{"compound": "tetragonal barium titanate", "space_group": "P4mm", "system": "Cu on the Ti site (Cu_Ti)", "method": "G0W0 from r2SCAN + r2SCAN relaxation energies", "remark": "the perfect host is probably unstable at 0 K; less sure for a partly filled d or f shell; the host's gap is unsure; a doubtful quasiparticle; not converged with the cell's size; not checked against measurements", "E(2−/3−) - E_VBM [eV]": 3.23}
{"compound": "gas-phase reaction Al2Cl6 → 2 AlCl3", "method": "optB88-vdW//PBE0-D3(BJ)", "remark": "not checked against measurements", "enthalpy of dissociation at 298 K [kJ/mol]": 120.0}